First-principles data

1. F-adsorbed AlN(10-10) (θ = 6.5 F/nm², initially adsorbate-free surface), 0.93 nm² cell: HSE06//r²SCAN+rVV10 (remark: a rebuilt layer, which a real surface needn't reach) highest occupied level of the slab's upper half (relative to vacuum) -6.80 eV, lowest unoccupied level of the slab's upper half (relative to vacuum) -3.17 eV
2. β-Si₃N₄(0001) precovered with 6.0 F/nm² and 6.0 NH/nm², with 2.7 N/nm² each then replaced by 3 F, 1.50 nm² cell: r²SCAN+rVV10 (remark: a rebuilt layer, which a real surface needn't reach; this coverage is unstable against its neighbours, or a lower structure was missed) highest occupied level of the slab's upper half (relative to vacuum) -7.13 eV, lowest unoccupied level of the slab's upper half (relative to vacuum) -1.60 eV